First-principles data

bare Co(0001) substrate, ordered monolayer of the carboxylic acid C12H25NO2 (R-COOH → RCOO* + ½ H2, R = 11-aminoundecyl), packing density 4.76 molecules/nm², 1 per supercell | rev-vdW-DF2 (remark: this kind of calculation missed its lab check; such tilts were far too large) | chain tilt angle from the surface normal 34 deg
bare Nb(110) substrate, ordered monolayer of the phosphonic acid C12H27O3P (R-PO(OH)2 → RPO3H* + ½ H2, R = dodecyl), packing density 4.34 molecules/nm², 1 per supercell | rev-vdW-DF2 (remark: this kind of calculation missed its lab check; such tilts were far too large) | chain tilt angle from the surface normal 37 deg
4H-polytype SiC(0001) with every topmost Si atom bearing one OH, ordered monolayer of the aminosilane C15H36N2Si (O-H* + R-SiMe2(NMe2) → O-SiMe2R* + HNMe2, R = 11-aminoundecyl), packing density 3.05 molecules/nm², 1 per supercell | rev-vdW-DF2 (remark: this kind of calculation missed its lab check; on the hexagonally stacked one of this polytype's two terraces; such tilts were far too large) | chain tilt angle from the surface normal 50 deg
bare (10-10)-oriented AlN surface, ordered monolayer of the alcohol C12H26O (R-OH → RO* + H*, R = dodecyl, H* on a surface anion), packing density 3.24 molecules/nm², 1 per supercell | rev-vdW-DF2 (remark: this kind of calculation missed its lab check; such tilts were far too large) | chain tilt angle from the surface normal 55 deg
bare tetragonal SrTiO3(001), TiO2-ended, ordered monolayer of the thiol C10H5F17S (R-SH → RS* + H*, R = 1H,1H,2H,2H-perfluorodecyl, H* on a surface anion), packing density 1.65 molecules/nm², 1 per supercell | rev-vdW-DF2 (remark: this kind of calculation missed its lab check; such tilts were far too large) | chain tilt angle from the surface normal 65 deg
hydroxylated (1-102) surface of α-Al2O3, with 4.1 terminal and 4.1 bridging OH per square nanometre, ordered monolayer of the silanetriol C18H40O3Si (O-H* + R-Si(OH)3 → O-Si(OH)2R* + H2O, R = octadecyl), packing density 4.11 molecules/nm², 1 per supercell | rev-vdW-DF2 (remark: this kind of calculation missed its lab check; such tilts were far too large; the silanes aren't cross-linked) | chain tilt angle from the surface normal 47 deg
bare (10-10)-oriented GaN surface, ordered monolayer of the carboxylic acid C12H24O3 (R-COOH → RCOO* + H*, R = 11-hydroxyundecyl, H* on a surface anion), packing density 3.04 molecules/nm², 1 per supercell | rev-vdW-DF2 (remark: this kind of calculation missed its lab check; such tilts were far too large) | chain tilt angle from the surface normal 55 deg
β-Ga2O3, clean (010) surface, ordered monolayer of the thiol C4H10S (R-SH → RS* + H*, R = butyl, H* on a surface anion), packing density 1.46 molecules/nm², 1 per supercell | rev-vdW-DF2 (remark: this kind of calculation missed its lab check; such tilts were far too large) | chain tilt angle from the surface normal 76 deg
bare rutile TiO2(110), ordered monolayer of the sulfonic acid C18H38O3S (R-SO3H → RSO3* + H*, R = octadecyl, H* on a surface anion), packing density 2.61 molecules/nm², 1 per supercell | rev-vdW-DF2 (remark: this kind of calculation missed its lab check; sensitive to the slab's thickness; such tilts were far too large) | chain tilt angle from the surface normal 62 deg
bare (100)-oriented MgO surface, ordered monolayer of the carboxylic acid C5H10O2 (R-COOH → RCOO* + H*, R = butyl, H* on a surface anion), packing density 3.79 molecules/nm², 1 per supercell | rev-vdW-DF2 (remark: this kind of calculation missed its lab check; such tilts were far too large) | chain tilt angle from the surface normal 62 deg
bare (110)-oriented RuAl surface, ordered monolayer of the phosphonic acid C11H25O4P (R-PO(OH)2 → RPO3H* + ½ H2, R = 11-hydroxyundecyl), packing density 3.99 molecules/nm², 1 per supercell | rev-vdW-DF2 (remark: this kind of calculation missed its lab check; r2SCAN+rVV10's magnetism here may be an artefact; such tilts were far too large) | chain tilt angle from the surface normal 46 deg
bare NiAl(110), ordered monolayer of the alcohol C12H26O (R-OH → RO* + ½ H2, R = dodecyl), 4.33 molecules per nm², 1 per cell | rev-vdW-DF2 (remark: this kind of calculation missed its lab check; such tilts were far too large) | chain tilt angle from the surface normal 41 deg